Simulation summary

* Ti2ZrSe3H3I3 (Cm): HSE06+D3 mean distance from Zr to its 3 nearest neighbours 2.112 Å, mean distance from Ti to its 3 nearest neighbours 2.016 Å